First-principles data

| Formula | Method | E<sub>f</sub> (relative to the atom in c-Si) [eV] | Final-state energy relative to the initial state of the hop [eV] | E<sub>mig</sub> [eV] |
|---|---|---|---|---|
| elementary silicon diffusion step along the O–Si⁴⁺–O linkage in model A of the Si(110)–SiO<sub>2</sub> boundary with +3.2% applied strain (around site 8, Si–O–Si = 129° and 153°) | hybrid DFT (HSE06) | 3.45 | -0.449 | 0.577 |